Simulation summary

With RPBE on r2SCAN+rVV10 geometries, we obtain for Ca adatom on a free-standing 1H-MoSe2 monolayer with a V_Se2 column vacancy (top and bottom Se of the same column missing) (remark: not checked against measurements) a barrier to pass through the sheet from where it lands of 3.97 eV. With HSE06 (relaxed in HSE06), we obtain for interstitial H in amorphous In-Sn oxide (In:Sn = 9:1) (mean over sites) (remark: a learned potential made the glass; not checked against measurements) a lowest single-hop barrier (charge +1, the proton moves to another O) of 0.60 eV. With r²SCAN, we obtain for a complex of boron incorporated on the gallium sublattice and arsenic incorporated on the nitrogen sublattice in gallium nitride (charge +2, C1 symmetry, local vibrational mode: the 5th highest of 8, mainly a stretch of As-B, in a phonon gap) (remark: its lab check passed, but had no case like this) an isotope shift of the harmonic wavenumber (¹⁰B in place of ¹¹B at the defect's B) of 6.2 cm-1 and an isotope shift of the harmonic wavenumber (¹⁵N in place of ¹⁴N at an N 1.54 Å from the defect's B) of -5.8 cm-1. Calculations on CHOH on F-precovered Ir(211) (12.8 F/nm²) (1.09 nm² surface supercell) with rev-vdW-DF2 yield a net Bader charge on the adsorbate of 0.46 e, a work function change on adsorption of 0.00 eV and a highest harmonic wavenumber of the adsorbate of 2902 cm-1. Calculations on a complex of interstitial nitrogen and yttrium incorporated on the aluminum sublattice in aluminum nitride (charge state +3) with r²SCAN (remark: such values missed their lab check, which had only other elements; an unsure alignment) yield an initial-state Al 2p binding-energy shift from the perfect crystal (one atom 2.4 Å from the defect's centre) of 1.71 eV, an initial-state Al 2p binding-energy shift from the perfect crystal (one atom 2.7 Å from the defect's centre, the lower in value of 2 sorts there) of 1.68 eV, an initial-state Al 2p binding-energy shift from the perfect crystal (one atom 2.7 Å from the defect's centre, the higher in value of 2 sorts there) of 2.06 eV, an initial-state Al 2p binding-energy shift from the perfect crystal (one atom 3.1 Å from the defect's centre) of 1.08 eV, an initial-state Al 2p binding-energy shift from the perfect crystal (one atom 3.3 Å from the defect's centre) of 1.57 eV and an initial-state Al 2p binding-energy shift from the perfect crystal (one atom 3.9 Å from the defect's centre) of 1.69 eV. With LAK on r2SCAN geometries, we obtain for an O atom (bonded to 1 In and 3 Zn; 2.74 Å from the defect) at an O vacancy with one H 3.3 Å away (charge -1; as H on metal; the missing O was bonded to 2 In and 2 Zn; the metals nearest to the vacant site are In at 1.6 Å, Zn at 1.8 Å, Zn at 2.0 Å, Zn at 2.3 Å and Zn at 3.6 Å) in In-Ga-Zn oxide (amorphous, 5:1:6 metal atomic ratio) (remark: such values missed their lab check; a learned potential made the glass; it may ionize in a larger cell; metals trap two of the electrons, and in HSE06 such forms are almost never as stable as charge +1) a quadrupole coupling C_Q of ¹⁷O of -4.45 MHz. Calculations on the reaction O-H* + O-GaMe2* → (O)2GaMe* + CH4 (later ligand exchange; following O-H* + GaMe3 → O-GaMe2* + CH4; the grafted Ga is bonded to one O and one OH of the surface) on Si(100)-(2×1) fully terminated by H–Si–Si–OH dimers, all oriented the same way along the row (1.18 nm² surface cell) with RPBE//r2SCAN+rVV10 (remark: not checked against measurements) yield a reaction energy (to the separated products) of -0.51 eV, a reaction energy (to the adsorbed products, before desorption) of -0.41 eV and a desorption energy of the gaseous product of -0.10 eV. Calculations on initially bare Ge(100), with buckled dimers (p(2×2)), after adsorbing 9.4 S per nm² (1.28 nm² cell) with r2SCAN+rVV10 (remark: a rebuilt layer, which a real surface needn't reach; this method missed its lab check on level shifts) yield a highest occupied level of the slab's upper half (relative to vacuum) of -6.12 eV and a lowest unoccupied level of the slab's upper half (relative to vacuum) of -5.20 eV. With r²SCAN, we obtain for a Si dangling bond (backed by two C and one N) with added OH near the interface of nitrided SiO2 on 4H-SiC(11-20) (0.7 Å on the 4H-SiC side of interface 2) (remark: one site in one model; the site was built around H, so may be tight; a lower structure may be missing; its depth differs with its charge; not checked against measurements) a passivation reaction energy (negative if exothermic) exchanging atoms with O2 molecules and H2 molecules (Fermi level at mid-gap of 4H-SiC) of -5.05 eV and a passivation reaction energy (negative if exothermic) from H2O, releasing 1/2 H2 (Fermi level at mid-gap of 4H-SiC) of -2.56 eV. Calculations on interstitial hydrogen in amorphous indium aluminum zinc oxide (In:Al:Zn = 3:1:2) with DD-PBE0 (remark: a learned potential made the glass; not checked against measurements; leaves out levels buried in the valence band; some of its traps are shallow in r2SCAN, and may ionise in a larger cell) yield a standard deviation over sites of the filled Kohn-Sham defect level (charge -1, as a hydroxyl beside two trapped electrons) of 0.45 eV. Calculations on wurtzite Zn0.67Mg0.33O with In on 8.33% of the cation sites and compensating vacancies on 4.17% of the cation sites (stress-free, one quasi-random Zn26Mg16In4O48 cell, uniform polarization reversal through the layered hexagonal structure) with HSE06 on r2SCAN+rVV10 geometries yield a computed band gap (at the transition state) of 3.02 eV. With binary-encounter-Bethe (BEB) theory on Hartree-Fock orbitals with an ωB97M-V threshold, we obtain for gaseous ScH(OiPr)2 (name: hydridodiisopropoxoscandium) (remark: not checked against measurements) an electron-impact ionization rate coefficient (Maxwellian electrons, kT = 2 eV) of 4.4e-16 m³/s, an electron-impact ionization rate coefficient (Maxwellian electrons, kT = 3 eV) of 3.7e-15 m³/s, an electron-impact ionization rate coefficient (Maxwellian electrons, kT = 5 eV) of 2.6e-14 m³/s and an electron-impact ionization rate coefficient (Maxwellian electrons, kT = 10 eV) of 1.4e-13 m³/s. Calculations on calcium incorporated on the tin sublattice in tetragonal rutile tin dioxide (μ_tot(q = -1) = 1 μB, μ_tot(q = -2) = 0 μB) with DD-r2SCAN (remark: the carrier changes its orbital on the way; such barriers missed their lab check, and real ones can be far lower) yield a classical capture barrier from the configuration-coordinate curves (electron capture at charge -1) of 0.12 eV, a Marcus capture barrier (electron capture at charge -1) of 0.17 eV and a Marcus capture barrier (hole capture at charge -2) of 0.07 eV. Calculations on the recoil ejection of Cl from the surface of pristine Al(111) after an uptake of 14.5 Cl atoms nm⁻² (kick along the outward normal to the Cl atom, which has 1 Cl-Al bond to the surface and is outermost, 0.83 nm² cell at 0 K, one trajectory after a recoil of 4.307 eV, the departing fragment being the kicked atoms with any ligands that hung on them, less any that have broken away) with r2SCAN molecular dynamics yield a rise of the departing fragment (at 10.69 fs) of 0.50 Å, a rise of the departing fragment (at 23.99 fs) of 1.03 Å, a rise of the departing fragment (at 41.52 fs) of 1.51 Å, a rise of the departing fragment (at 165.02 fs) of 2.00 Å, a rise of the departing fragment (at 212.95 fs) of 2.56 Å and a rise of the departing fragment (at 229.14 fs) of 3.01 Å. With optB88-vdW//rev-vdW-DF2, we obtain for Ru(CH3C(O)CHC(CH2)O)(acac)(CO)2 adsorbed on Ru(0001) precovered with 15.7 Si per nm² (1.59 nm² cell, acac: acetylacetonate) (remark: the same calculation in rev-vdW-DF2 missed its lab check on clean surfaces; an adsorbed state may be short-lived; the search may have missed a lower arrangement of the layer; the clean surface was searched harder than the layer) a change in adsorption energy from the clean surface (positive if weaker) of 0.88 eV. With DD-r2SCAN + one-dimensional multiphonon theory with HSE06 coupling, we obtain for a complex of a vacant gallium site and hafnium incorporated on the gallium sublattice in monoclinic gallium oxide (Ga sites: CN = 4 to O, d_avg = 1.84 Å, and CN = 4 to O, d_avg = 1.84 Å, M = 2 μB (q = 0), 1 μB (q = -1)) (remark: it has rearranged away from the named sites; one charge is never the lowest (negative U); the host also self-traps holes; from an extrapolated curve; other routes probably dominate; such values missed their lab check badly, and real capture can be far faster) a direct multiphonon capture cross-section at 300 K (hole capture at charge -1) of 9.8e-18 cm².